Simulation summary

Task: estimate the HSE06 hybrid DFT result for substitutional Mn in diamond (C) (charge +1, spin 1, about C3v symmetry, nucleus: C with 3 C at 1.51 Å and 1 Mn at 1.77 Å, 1.77 Å from the atom with the most spin, mean of 4 alike).
Answer: A_iso(¹³C) -23.0 MHz, dipolar ¹³C hyperfine coupling constant T (A∥ = a_iso + 2T) -2.78 MHz, Voronoi atomic spin population ρ -0.080 electrons, PAW-sphere s spin population of the atom -0.009 electrons and p-orbital spin population in the atom's PAW sphere -0.075 electrons

Task: estimate the DD-PBE0 on HSE06 geometries result for a substitutional vanadium impurity at the silicon site complexed with interstitial carbon in 4H-SiC (4H polytype, charge +2, spin 1/2, on the quasi-cubic site of Si, about Cs symmetry, nucleus: C with 3 Si at 1.86 to 1.91 Å and 1 V at 1.89 Å, 1.89 Å from the atom with the most spin, mean of 2 alike).
Answer: A_iso(¹³C) -3.90 MHz, dipolar ¹³C hyperfine coupling constant T (A∥ = a_iso + 2T) 4.79 MHz and Voronoi atomic spin population ρ 0.032 electrons